Simulation summary

Crystal & Symmetry & Theory & Modulus of elasticity in shear [GPa] & Tensile modulus [GPa] \\
\hline
Sr2Mn2O5 & Pbam & DFT (r2SCAN) & 84 & 206 \\
cubic Laves phase terbium dialuminide & - & DFT (r2SCAN) & 65 & 157 \\
Ca2Zn3Al6 & P-62m & DFT (r2SCAN) & 45 & 110 \\
CrB-type tantalum monoboride & - & DFT (r2SCAN) & 228 & 547 \\
MnSnF$_6$ & R-3 & DFT (r2SCAN) & 21 & 43 \\
MnCo2Al4 & P4/mmm & DFT (r2SCAN) & 89 & 216 \\
Y2W2O7 & C2/m & r2SCAN+U & 96 & 246 \\
La4Cu3Bi8 & P-42m & DFT (r2SCAN) & 29 & 75 \\
CaCrO$_3$ & Pnma & r2SCAN+U & 108 & 274 \\
Fe$_{13}$Ge$_2$ & P-1 & DFT (r2SCAN) & 75 & 196 \\
SbTeSe$_3$ & P-1 & r2SCAN+rVV10 & 12 & 30 \\
Sr$_3$As$_4$ & Fdd2 & r2SCAN+rVV10 & 26 & 65 \\